[DFT-PBEsol] SrMgPdSnGe [#20]: longitudinal wave speed cL in a polycrystal = 4.092 km/s, shear sound speed (polycrystalline) = 2.144 km/s, elastic Debye temperature θD = 253.1 K
[PET-OMat-S (machine-learned potential)] Zr2WAu [#225]: longitudinal wave speed cL in a polycrystal = 4.280 km/s, shear sound speed (polycrystalline) = 2.063 km/s, elastic Debye temperature θD = 257.5 K